Simulation summary

Formula, Symmetry, Functional, net spin moment [μ_B/atom]
monoclinic RuSr2Na3O6, No. 12, r2SCAN meta-GGA, 0.0
PuCoGa, P-62m, r2SCAN meta-GGA, 1.4
triclinic C26H24MnN6O2S2, No. 2, r2SCAN+rVV10, 0.0
cubic RuUK2O6, No. 225, r2SCAN meta-GGA, 0.0
rhombohedral Mn3NiNa4S8, No. 166, r2SCAN meta-GGA, 0.6
triclinic Mn8WSc3, No. 1, r2SCAN meta-GGA, 0.0
Ac3VN5, I4/mcm, r2SCAN meta-GGA, 0.1
rhombohedral MnAg2TlBr6, No. 146, r2SCAN+U+rVV10, 0.0
monoclinic RuCuLa2O6, No. 12, r2SCAN meta-GGA, 0.3
Y5ScMg6, Cmmm, r2SCAN meta-GGA, 0.0
rhombohedral MnNi3Se6, No. 146, r2SCAN meta-GGA, 0.0
monoclinic IrRb2Cs2O4, No. 12, r2SCAN meta-GGA, 0.0
tetragonal V2PdTe4, No. 141, r2SCAN+rVV10, 0.0
orthorhombic C14H16CuN6S2, No. 36, r2SCAN+rVV10, 0.0
rhombohedral Mn2S3, No. 148, r2SCAN meta-GGA, 0.0
tetragonal MnVZr2Ge2, No. 115, r2SCAN meta-GGA, 0.0
monoclinic VRb2Se2S, No. 12, r2SCAN+rVV10, 0.0
tetragonal Pt4Co5, No. 139, r2SCAN meta-GGA, 1.3
monoclinic Sn2CeNa3S6, No. 12, r2SCAN meta-GGA, 0.1
CoAlF6, P-1, r2SCAN+U, 0.0
tetragonal HfCuF6, No. 139, r2SCAN+U, 0.0
monoclinic UPa2Rb2Se6, No. 12, r2SCAN+rVV10, 0.5
Ba2EuRuO6, C2/m, r2SCAN meta-GGA, 0.0
trigonal ordered K1.5Na0.5OsO4, No. 164, r2SCAN meta-GGA, 0.0